Within r2SCAN+U, Na2TiF5 [P2_1/c] is found to have a 3d orbital population per Ti atom (occupied states) of 2.0, an occupied Ti 3d band centre relative to the VBM of -3.58 eV, a 2p orbital population per F atom (occupied states) of 5.7 and an occupied F 2p band centre relative to the VBM of -5.51 eV.
MgHf2S4 [C2/m] was studied in DFT (r2SCAN), where its elastic modulus c11 equals 117 GPa, its elastic modulus c12 equals 34.2 GPa, its elastic modulus c13 equals 57.8 GPa, its elastic modulus c22 equals 163 GPa, its elastic modulus c23 equals 51.1 GPa and its elastic modulus c33 equals 131 GPa.
Within DFT (r2SCAN), Zr2V4Ga3N3 [C2/c] is found to have a heat of formation of -1.07 eV per atom.
Rb3HoSc2Te6 [C2/m] was studied in r2SCAN+rVV10 (remark: 4f levels left out), where its hull distance equals 4 meV atom⁻¹ and its density ρ equals 5.12 g/cc.